Calculated properties

| Compound | Space group | System | Theory | Remark | Result |
|---|---|---|---|---|---|
| Nb5S2 | I4/mmm, No. 139 | - | HSE06 | doubtful: it includes the strain energy of another functional's geometry | formation energy per atom -0.7 eV atom⁻¹ |
| α-antimony(III) telluride | - | Si-on-Te substitution (Si_Te) (3-fold site), 4.76% Si doping | r²SCAN | - | computed ε(lowest unoccupied) − ε(highest occupied) 0.000 eV |
| Cs2PtH4 | P42/mnm | Ag substituting for Pt, 1 in 4 | r²SCAN | - | unit-cell parameter a 6.198 angstrom; unit-cell parameter c 8.877 angstrom; mean distance between the dopant and its 4 nearest neighbours 1.766 angstrom; ΔV_atom/V_atom 1.213 % |
| (110)-oriented ordered Hf0.5Ti0.5Si2 surface | F222, No. 22 | 4.2 Å thin film | r²SCAN | doubtful | workfunction 3.6 eV |
| (11-20)-oriented MgHgBeS3 surface | P3m1, No. 156 | 3.9 Å thin film | r²SCAN+rVV10 | doubtful: it includes the strain energy of another functional's geometry | surface energy per unit area 0.3 J/m^2 |
| Ti5NbC3 | C2/m | Ag substituting for Ti (site 2 of 4), 1 in 20 | PBEsol | - | ΔE_sub 3.1 eV |
| Ti2GaN | P63/mmc, No. 194 | vanadium-on-Ga substitution, 1-in-8 replacement | HSE06 | - | net spin magnetization integrated over the cell 2.865 μ_B; maximum site-projected spin moment 2.393 μ_B |
| gamma-titanium aluminide | - | In-on-Ti substitution (In_Ti), 1-in-16 replacement | r²SCAN | - | ΔE_sub 1.1 eV |